## YAu₄Sn (P4/mmm), neutral Va_{Sn}, 24-atom supercell, elemental reference states
hybrid DFT (HSE06) results
remark: doubtful: it includes the strain energy of another functional's geometry
defect formation energy: 1.00 eV

## Zr₃Ag₅(110) (P4/mmm), t_film = 7.1 Å
DFT (r2SCAN) results
density of states within about 0.2 eV of the Fermi level: 0.690 states/eV per atom